Calculated properties

We ran r2SCAN ΔSCF on an In atom (neighbours O at 2.11, 2.15 and 2.26 Å; H at 1.84 and 1.87 Å; nearest metal In at 3.18 Å; 1.74 Å from the defect) at an O vacancy holding two H (charge 0; as two H on metals; the missing O was bonded to 3 In and 1 Zn; nearest metals In at 1.7 Å, Zn at 2.3 Å, In at 2.4 Å, In at 2.7 Å and In at 3.6 Å) in amorphous In-Zn oxide (In:Zn = 1:3) (remark: not checked against measurements; a learned potential made the glass) and found that its ΔBE(In 3d) relative to the In mean in the defect-free film is 0.01 eV.

When the post-reaction complex of the gas-phase protolysis MoH(O)2Br + H2 → MoH2(O)2 + HBr (2S+1 = 1) is calculated with r2SCAN-D4//ωB97X-D3(BJ) (remark: not checked against measurements), the ΔH(298 K) relative to separated reactants is 117.6 kJ/mol.

When a surface N atom (bonded to 3 Ti, and to Si of the adsorbate; 0.1 Å above the adsorbate-free surface's top heavy atom) beside the adsorbed product of the step N-H* + SiH2Cl2 → N-SiH2Cl* + HCl on (111)-oriented TiN with one NH on every N site of the next growth layer (coverage = 1.08/nm2) is calculated with r2SCAN ΔSCF on r2SCAN+rVV10 geometries (remark: its lab check passed, but had no case like this; an idealized termination; the product may have lower forms), the binding energy of the N 1s photoemission line (zero at the Fermi level, calibrated using one measured line) is 396.59 eV, the N 1s binding energy shift relative to the substrate peak is -0.63 eV, the initial-state part of BE(N 1s) − BE(substrate N 1s) is -1.09 eV and the ΔBE_final(N 1s) vs. substrate peak is 0.46 eV.

We ran optB86b-vdW on a bilayer of PtSSe (S-Pt-Se from the bottom) on PtSe2 in AbC BcA stacking (sites lettered from the bottom, anions in capitals, strained to a common lattice) (remark: not checked against measurements) and found that its calculated E_g is 0.67 eV.

We ran B3LYP-D4/C-PCM on the aqueous cleavage of the Si-N bond of Si(NHSiH3)2(NH2)-NHSiH3 (a cluster model of silicon nitride) by F⁻ with NH4⁺ (3 further explicit waters, etchant at 1 mol/L, its parts already together, associative path) (remark: this method missed its lab check; probably overstates the barrier, as another protonated group would leave first; ωB97M-V's Si-N barriers are far below those from measured etch rates) and found that its ΔG(lower → upper point) at T = 25 °C using the barrier-determining pair from ωB97M-V is 51.0 kJ/mol.

When S_Sb in gallium antimonide (GaSb) (in the q = +1 charge state) is calculated with DFT (PBEsol) (remark: the host's gap nearly or wholly closes in this functional), the isotropic on-site force constant of S is 5.1 eV/Å².

When Mn on Hf's site in HfZrO4 in Pc (polar orthorhombic phase, Hf and Zr in alternate (001) planes, charge 0, spin 3/2, about C1 symmetry, nucleus: Hf with 7 O at 2.02 to 2.37 Å, 3.43 Å from the atom with the most spin) is calculated with HSE06 hybrid DFT (remark: hardly checked against measurements for such a metal; the isotropic part lacks core polarization), the ¹⁷⁷Hf isotropic hyperfine parameter a_iso is 2.03 MHz and the ¹⁷⁷Hf anisotropic hyperfine parameter b (A∥ = a + 2b) is 0.23 MHz.

We ran r2SCAN+rVV10 on the reaction H* → H(g) (desorption of a radical) at a surface In atom on otherwise clean InP(111)A-2×2 (a neighbouring P bears nothing, 1.80 nm² cell) and found that its In-H bond length before breaking is 1.74 Å.

When near-interfacial Ga_i defect in an a-Al2O3/a-InGaZn4O7 stack (4.7 Å into the amorphous Al2O3 from interface 1, bonded to 5 O at charge +3, bonded to 1 Al + 2 O at charge +1, Fermi level at the VBM of amorphous InGaZn4O7, against α-Ga) is calculated with HISS (remark: one site in one model; a hybrid's energy for a metal is a doubtful reference; not checked against measurements), the formation energy, charge state +1 is -2.06 eV.

When the SiHCl3 adsorption complex on an isolated two-dimensional WSe2 single layer (molecular adsorption, coverage 0.66 nm⁻²) is calculated with r2SCAN+rVV10, the Bader net charge on the adsorbed molecule or its fragments is -0.01 e and the shift in the local vacuum level above the surface upon adsorption is -0.22 eV.

We ran DD-r2SCAN on Sn on Ga's site next to interstitial H in wurtzite GaN in P63mc (net spin 1 μB at charge +1 and 0 μB at charge 0, in a metastable form at charge +1) (remark: one charge is never the lowest (negative U); such values missed their lab check) and found that its vertical emission energy for recombination of a conduction band electron with the defect in charge state +1 is 1.16 eV, its E_abs for electron photoemission to the conduction band from q = 0 (vertical) is 3.16 eV, its photon energy of vertical emission on hole capture at charge 0, if radiative is 0.54 eV and its E_abs for hole photoemission to the valence band from q = +1 (vertical) is 2.53 eV.

We ran HSE06 ΔSCF on r2SCAN+rVV10 geometries on a C atom (bonded to H, O and C, and to N of the surface) of intact adsorbed MeCHO on amorphous Si2N2O with 1.7 NH2, 3.4 OH and 3.4 NH per nm² (coverage 0.85 per nm²) (remark: not checked against measurements; one small patch, and a learned potential made the glass; the surface is metastable, as it has a lower form; at best metastable, as a reacted form is lower) and found that its core-level C 1s binding-energy shift (relative to C bonded to H, O and C in gaseous MeCHO) is -1.39 eV.

We ran DFT (PBEsol) on the band of the bend of OH bonded to three La (mixed with the bend of OH bonded to Hf and two La; the 2nd highest in wavenumber of 3 such; 2 modes per cell) at the reacting site after the step O-H* + HfCl4 → O-HfCl3* + HCl on hexagonal La2O3(0001) hydroxylated to 10.0 OH groups per nm² (computational cell 1.2 nm² in area) (remark: such values missed their lab check in r2SCAN+rVV10; one of several forms of this termination; the product may have lower forms) and found that its intensity-weighted mean harmonic frequency is 652 1/cm.

When vanadium substituting for B in zincblende boron arsenide (total spin moment of 2 μB in the 0 charge state and 3 μB in the -1 charge state, with a metastable structure in the -1 charge state) is calculated with HISS (remark: such values missed their lab check), the vertical emission energy for recombination of a conduction band electron with the defect in charge state 0 is 0.21 eV, the E_abs for electron photoemission to the conduction band from q = -1 (vertical) is 0.65 eV, the photon energy of vertical emission on hole capture at charge -1, if radiative is 1.50 eV and the E_abs for hole photoemission to the valence band from q = 0 (vertical) is 1.94 eV.

We ran r2SCAN+rVV10 on a single Al adatom on bare CoSi2(111), ending in a Si-Co-Si trilayer (remark: this method missed its lab check on metal adatoms) and found that its adatom adsorption energy, E_ads = E(slab+atom) − E(slab) − E(atom) is -4.769 eV.

We ran ωB97X-D3(BJ) on the reaction of NbHF4 with H2 to form NbH2F3 and HF in the gas phase and found that its r(Nb–H) for the bond formed in the first product is 1.73 Å, its MBO(Nb–H) for the new bond in the first product is 0.98, its Hirshfeld stockholder charge on the first product's niobium atom is 0.95 e, its H-F distance (new bond, second product) is 0.93 Å and its MBO of the newly formed H–F bond in product 2 is 0.97.

When the aqueous cleavage of the Si-N bond of Si(NH2)3-N(SiH3)2 (a cluster model of silicon nitride) by HF with H3PO4 (3 further explicit waters, etchant at 1 mol/L, its parts already together, associative path) is calculated with ωB97M-V/C-PCM//B3LYP-D4 (remark: this method missed its lab check; the change with temperature is unreliable; probably overstates the barrier, as another protonated group would leave first; rough, as its top isn't a saddle; ωB97M-V's Si-N barriers are far below those from measured etch rates), the log10 of the per-bond transition state theory rate in s⁻¹ at 80 °C with 1 M preformed etchant complex is -5.7 and the log10 of the per-bond transition state theory rate in s⁻¹ at 160 °C with 1 M preformed etchant complex is -2.4.

When the reaction Se-Se + HCl → Se-Cl + H-Se of one molecule with one Se-Se bond in glassy As2Se3 (reacting bond 2.36 Å long, chosen for a low transition-state energy, attacked atom Se bonded to 1 Se and 1 As, leaving atom Se bonded to 1 Se and 1 As, angle 99° to the bond) is calculated with r2SCAN+rVV10 (remark: a learned potential made the glass), the zero-point energy correction to the pre-reaction complex energy (relative to the free gas and the empty glass) is 0.03 eV and the zero-point contribution to the energy of reaction (referenced to the isolated molecule and pristine glass) is 0.04 eV.

When gaseous TiEt (name: ethyltitanium) is calculated with binary-encounter-Bethe (BEB) theory on G0W0 levels//ωB97X-D3(BJ) (remark: not checked against measurements), the maximum total ionisation cross section by electron impact is 12.3 Å² and the incident electron energy at maximum ionization cross section is 64 eV.

When Al on Si's site next to a vacancy of Si in 4H-SiC in P63mc (on the hexagonal site of Si and the quasi-cubic site of Si, net spin 1 μB at charge 0 and 2 μB at charge -1, in a metastable form at charge 0) is calculated with r2SCAN + one-dimensional multiphonon theory with HSE06 coupling (remark: the same atoms are lower as another defect; may be a broken-symmetry spin state; the spin is unsure; the pair isn't bound at some charges; other routes probably dominate; such values missed their lab check badly, and real capture can be far faster), the σ_p(T = 300 K) for direct multiphonon capture of a hole at a defect of charge -1 is 4.3e-15 cm².

When a Ga atom (bonded to 4 O; 3.51 Å from the defect) at an O vacancy (charge +2; the missing O was bonded to 2 Ga and 1 Zn; nearest metals Zn at 1.9 Å, Ga at 1.9 Å, Ga at 3.0 Å, Zn at 3.3 Å and Ga at 3.5 Å) in amorphous oxide of Ga and Zn in the atomic ratio 2:1 is calculated with LAK on r2SCAN geometries (remark: such values missed their lab check; a learned potential made the glass; the sign means little, as η is near 1), the C_Q (e²qQ/h) of ⁷¹Ga is 16.6 MHz.

When one Cl2 molecule on free-standing monolayer h-BN with a triangular 16-atom hole (ten B and six N) whose 12 rim atoms are replaced by O (the relaxed defect's two sides differ, and one is called the upper, in its physisorption well on the way in from above) is calculated with r2SCAN+rVV10, the height of its centre of mass above the sheet's mid-plane is -0.01 Å, the lateral COM distance from the defect centre is 0.12 Å, the molecular-axis tilt from the membrane normal is 90 deg, the charge carried by the molecule according to Bader partitioning is -0.02 e, the closest Cl(molecule)···O(sheet) contact is 2.95 Å and the Cl-Cl bond distance in the molecule is 1.991 Å.

When the aqueous conversion of [Ce(C2O4)2(OH)(H2O)2]²⁻ (distorted capped trigonal prismatic, doublet, ligand bound by 4 carboxyl O) to [Ce(C2O4)2(OH)]²⁻ (trigonal bipyramidal, doublet, ligand bound by 4 carboxyl O) (balanced by liquid water; ligand, in any protonation state: oxalate) is calculated with r2SCAN-D4/SMD//B3LYP-D4 with no outer waters (remark: not checked against measurements; Ce's f orbital was held fixed, which can move it by several kJ/mol), the standard Gibbs energy difference (products − reactants) at 25 °C is 0.3 kJ/mol.

We ran optB86b-vdW on r2SCAN geometries on Re dissolved in dimolybdenum carbide (Mo2C) in No. 60 (element-rich limits at μ_i = μ_i(pure element) or where a vacancy formation energy reaches zero, other compounds neglected) (remark: not checked against measurements) and found that its activation energy for interstitial diffusion at equilibrium under Mo-rich conditions, referenced to the most stable site is 6.07 eV and its activation energy for interstitial diffusion at equilibrium under C-rich conditions, referenced to the most stable site is 6.35 eV.